Simulation summary

According to r2SCAN, F segregated at the Σ9 (114)[1-10] symmetric tilt grain boundary in bcc W (lowest-energy site, one solute atom per 0.85 nm²) has a shortest F-W distance from the solute of 2.13 Å, a q_Bader of the F solute of -0.82 e and a Voronoi volume of the F solute of 14.2 Å^3.